Computed values

Formula & Space group & System & Theory & Result \\
\hline
Cu$_{2}$CdSiSe$_{2}$Te$_{2}$ & C2 & - & DFT (PBEsol) & median photon energy hν for optical transitions 3.252 eV; directionally averaged hole effective mass (harmonic mean) 0.135 m_0 \\
Rb$_{3}$RhH$_{6}$ & Fm$\bar{3}$m & 3 GPa & HSE06+BSE & median photon energy hν for optical transitions 7.165 eV \\
BaAgPO$_{4}$ & P$\bar{4}$2$_{1}$m & - & DFT (r2SCAN) & median photon energy hν for optical transitions 10.73 eV; energy relative to the I$\bar{4}$ ordering 59.41 meV atom⁻¹ \\
CsCl-type strontium monotelluride & - & 2 GPa & DFT (PBEsol) & median photon energy hν for optical transitions 4.197 eV \\